Simulation summary

Compound, Method, Remark, Result
BaTi0.25Sn0.75O3/Pb0.5Ba0.5SnO3 heterojunction on a (001) KTa0.75Nb0.25O3 substrate, a dielectric-dependent hybrid with spin–orbit coupling, -, VBM of BaTi0.25Sn0.75O3 relative to Pb0.5Ba0.5SnO3 -0.618 eV; calculated bandgap of BaTi0.25Sn0.75O3 4.732 eV; calculated bandgap of Pb0.5Ba0.5SnO3 3.158 eV
crystalline Mo on amorphous ZrO2 with 2 O/nm² between them, DFT (r2SCAN), a learned potential made the glass; this method failed its lab check, effective work function of the metal on the dielectric 4.107 eV
Pt3Si(11-1) with a tantalum digermanide (0001) overlayer, r2SCAN+rVV10, -, work of separation W_sep 3.15 J m⁻²; shortest distance across the interface 2.42 Å; ΔΦ (TaGe2 relative to Pt3Si) -0.92 eV
cubic lanthanum aluminate (110) with a CuBSe2(101) overlayer, r2SCAN+rVV10, -, work of separation W_sep 0.82 J m⁻²; shortest distance across the interface 1.33 Å; dipole-induced potential shift at the interface 0.94 eV
cadmium sulfide (0001) with a VNi2Ga overlayer, r2SCAN with HSE06 band edges, this method failed its lab check, E_c − E_F at the interface 0.22 eV; E_F − E_v at the interface 1.95 eV
germanium(111) with a Zr2Rh overlayer, r2SCAN with HSE06 band edges, this method failed its lab check, E_c − E_F at the interface 0.48 eV; E_F − E_v at the interface 0.17 eV
Pd13Te3(100) contact to strontium selenide (100), r2SCAN+rVV10 with HSE06 band edges, this method failed a lab check: a barrier's change between two metals on one substrate, E_c − E_F at the interface 1.23 eV; E_F − E_v at the interface 1.71 eV
anti-CdI2-type tantalum hemicarbide (0001) covered by bismuth(0001), r2SCAN+rVV10, -, work of separation W_sep 2.58 J m⁻²; angle of contact 0 degrees; interfacial distance 2.36 Å
palladium(110) with an yttrium scandate (100) overlayer, r2SCAN+rVV10, this method missed its lab check, clamped-ion relative permittivity of the film in the thickness direction 4.43
c-BN(110) with a V4As3 overlayer, DFT (r2SCAN), -, energy per unit interface area 3.67 J m⁻²
boron arsenide (110) with a tungsten disilicide overlayer, r2SCAN with HSE06 band edges, this method failed a lab check: a barrier's change between two contacts on one III–V crystal; this method failed a lab check: a barrier's change between two nitrides or other such compounds on Si or Ge, E_c − E_F at the interface 1.51 eV; E_F − E_v at the interface 0.25 eV
BaO-ended cubic perovskite-type barium stannate (001) covered by copper(111), r2SCAN+rVV10, -, interfacial distance 2.50 Å
a-Zr0.6Ta0.4O2.2/gallium nitride interface, DFT (r2SCAN), a learned potential made the glass, volumetric mass density of the gate dielectric 6.097 g/cm3; high-frequency dielectric constant of the insulator 4.300
germanium(100) on BST50(110) [perovskite (100)], r2SCAN+rVV10 with HSE06 band edges, -, VBM of Ge relative to BaSrTi2O6 3.22 eV; CBM of Ge relative to BaSrTi2O6 0.59 eV
gallium nitride (000-1) with a cobalt distannide overlayer, DFT (r2SCAN), -, energy per unit interface area 1.30 J m⁻²
Sb(0001) on KMgF3(110) (cubic perovskite structure), r2SCAN+rVV10, -, interfacial distance 2.60 Å